Computed values

hexagonal intermetallic Sc3Rh2PdGa3 in P-62m, (10-10) face, 12.4-Å-thick slab; GGA-PBEsol; calculated band gap: 0.00 eV
tetragonal intermetallic AgAl4 in I4/mmm, (101) face, 11.4-Å-thick slab; r²SCAN; mean distance to the nearest neighbour: 2.758 Å; distance between the film's outermost nuclei: 10.65 Å; shortest distance between two atoms: 2.724 Å
monoclinic Tl5BiTe4 (thallium bismuth telluride) in C2/m, (010) face, 9.0-Å-thick slab; HSE; ionization energy: 4.56 eV
tetragonal intermetallic Fe3Co3Pt2Ni2 in P4mm; GGA-PBEsol; magnetic moment: 1.55 μB per atom
hexagonal UReB3 (uranium rhenium boride) in P6_3/mmc, substitutional Hf impurity at the U site, sublattice concentration 1/6; SCAN+rVV10; substitution energy: -0.38 eV
Zr3CoSi3 in C2/m, Ta substituting for Zr (7-fold site), 1 in 18; DFT-LDA (remark: doubtful: it includes the strain energy of another functional's geometry); substitution energy: 1.07 eV
Ba2AgAuAs2 in P-6m2; OFR2; density of states within about 0.2 eV of the Fermi level: 0.027 states/eV per atom
monoclinic intermetallic Ir2Ni8Zn in C2/m, (100) face, 12.2-Å-thick slab; GGA-PBEsol; work function: 4.94 eV
tetragonal ordered AlP0.5As0.5 in P-4m2, neutral As vacancy, 32-atom simulation cell; WC; net spin moment of the cell: 0.926 μB; largest spin moment on one atom: 0.130 μB
intermetallic LuAgSn, (10-10) slab, thickness ≈ 8 Å; HSE; work function: 4.56 eV
ScOI, N substituting for O (site 2 of 2) in a sheet, 1 in 8; r2SCAN+D3(BJ)-ATM (remark: doubtful); work function: 6.26 eV
tetragonal Ta4NiP (tantalum nickel phosphide) in P4/mcc, (101) face, 5.7-Å-thick slab; HSE; calculated band gap: 0.00 eV
hexagonal intermetallic ZrCuSn in P6_3mc, (11-20) face, 6.6-Å-thick slab; HSE; calculated band gap: 0.00 eV
cubic NiAlP (nickel aluminum phosphide) in F-43m, (110) face, 15.4-Å-thick slab; r²SCAN; density of states within about 0.2 eV of the Fermi level: 0.182 states/eV per atom
rhombohedral intermetallic W3Mo3RuIr in R3, substitutional Pt impurity at the Ir site, sublattice concentration 1/4; GGA-PBEsol; substitution energy: 0.09 eV
TaMnGe in P-62m, (10-10) surface, 5.6 Å film; r²SCAN (remark: doubtful); work function: 4.27 eV
monoclinic intermetallic Y2Ni2Cu3 in C2/m, (100) face, 13.2-Å-thick slab; HISS (remark: doubtful: it includes the strain energy of another functional's geometry); surface energy: 1.09 J/m²
MoSiC2 in R3m, neutral Mo vacancy (site 1 of 2), 32-atom cell; TM; density of states within about 0.4 eV of the Fermi level: 0.377 states/eV per atom
triclinic Br3ClI4Zr4 in P1; r2SCAN+D3(BJ); hole mass (harmonic mean over directions): 0.976 m_e; shear modulus (Hill average): 15.84 GPa; Young's modulus (Hill average): 39.21 GPa; energy of mixing from ZrICl and ZrIBr in the Cm structure: 1.250 meV/atom; Poisson's ratio (Hill average): 0.238
Sc4AgCu in P4/mmm, Au substituting for Cu, 1 in 4; GGA-PBEsol; substitution energy: -1.17 eV
Zr3TaSe8 in R-3m, sheet, 1 layer; PET-OMAD-S (machine-learned potential) (remark: doubtful: it includes the strain energy of another functional's geometry); formation energy: -1.17 eV per atom
rhombohedral NaSSeY in R3m, (11-20) face, 8.0-Å-thick slab; HISS (remark: doubtful: it includes the strain energy of another functional's geometry); surface energy: 0.82 J/m²
monoclinic ScIn3S6 (scandium indium sulfide) in P2_1/m, neutral S vacancy (site 1 of 6), vs. pure elements, 40 atoms/cell; GGA-PBEsol; formation energy: 1.73 eV
SrAgBi in P63mc, (11-20) surface, 4.9 Å film; GGA-PBEsol; ionization energy: 3.61 eV
tetragonal intermetallic Pd4Pt4Sn in I4/mmm; GGA-PBEsol; calculated band gap: 0.00 eV
double perovskite CoO6Sr2Te, substitutional Cr impurity at the Co site, sublattice concentration 1/4; CAM-B3LYP; calculated gap between filled and empty levels: 2.170 eV; net spin moment of the cell: 13 μB; largest spin moment on one atom: 3.170 μB
hexagonal intermetallic FePt5 in P-62m; HSE03; calculated band gap: 0.00 eV
CoO2Pt delafossite, substitutional Al impurity at the Pt site, sublattice concentration 1/7; DFT-LDA (remark: doubtful); density of states within about 0.4 eV of the Fermi level: 0.298 states/eV per atom
KFeMo2O8 in P-3m1, (10-10) surface, 9.8 Å film; HSE; largest spin moment on one atom: 3.050 μB
HfMoAs in P31m, Ge substituting for As (9-fold site), 1 in 9; r²SCAN; lattice constant a: 7.094 Å; lattice constant c: 3.474 Å; mean distance from the doped site to its 9 nearest neighbours: 2.746 Å; change in volume per atom: 0.171 %
UNi4Sn in F-43m, neutral Ni-on-Sn antisite, 24-atom cell, from the pure elements; r²SCAN (remark: doubtful); formation energy: -0.20 eV
tetragonal intermetallic Sr2ZnGa3Al4 in P-4m2, neutral Sr vacancy, 40-atom simulation cell; BEEF-vdW; density of states within about 0.4 eV of the Fermi level: 0.297 states/eV per atom